Sn on W's site beside a vacancy of Se in free-standing monolayer 2H-WSe2 / rev-vdW-DF2 (remark: not checked against measurements) / formation energy when neutral (from α-Sn, bcc W and solid Se): 5.58 eV
Cr on Mo's site in free-standing monolayer 2H-MoS2 / rev-vdW-DF2 (remark: not checked against measurements) / formation energy when neutral (from bcc Cr and bcc Mo): 0.77 eV
Co on Mo's site in free-standing monolayer 2H-MoTe2 / rev-vdW-DF2 (remark: a lower bound, as the guest's own compounds aren't counted; not checked against measurements) / formation energy when neutral (Mo-rich, with Co from hcp Co): 1.92 eV / formation energy when neutral (Te-rich, with Co from hcp Co): 1.39 eV